At the rev-vdW-DF2 level, TiSiC₂ [P3m1, trigonal] (on the lattice of ZrSiC2) shows a theoretical minimum direct band gap of 1.346 eV.
According to PBEsol+D3, CdSnO₂ [P4mm, tetragonal] (at 2 GPa) has a theoretical minimum direct band gap of 0.959 eV.